DFT results

r²SCAN predicts that Sr2EuMgSi2O8 [P2/c] has a bulk modulus of 111 GPa.

r²SCAN+U predicts that Cu3MoO6 [Pa-3] has a shear modulus of 57 GPa and a Young's modulus of 149 GPa.